First-principles data

Task: estimate the r2SCAN with HSE06 band edges result for an In antisite on the Zn site in orthorhombic ZnInAlO4 (Cmcm) (in the growth that favours it most).
Answer: defect formation energy E^f for a mid-gap Fermi level -0.45 eV

Q: What does r2SCAN with HSE06 band edges give for Se vacancy in Cu3POSe3 (Cm) (site 2a at 1.0 0 0.36, in the growth that favours it most) (remark: further charges may be stable)?
A: The defect formation energy E^f for a mid-gap Fermi level is 1.38 eV.